wurtzite AlN co-doped with Ca (16.7% of cation sites) and Ti (16.7% of cation sites), (0001) film at -1% biaxial strain, one quasi-random Al32Ca8Ti8N48 cell by DFT (PBEsol) (remark: not checked against measurements) => static permittivity perpendicular to c (at fixed strain) 10.71, static permittivity along c (at fixed strain) 13.26
gas-phase bond fission of BCl(OH)₂ yielding B(OH)₂ + Cl by PBE0-D3(BJ)//ωB97X-D3(BJ) (remark: not checked against measurements) => bond dissociation energy at 0 K 5.15 eV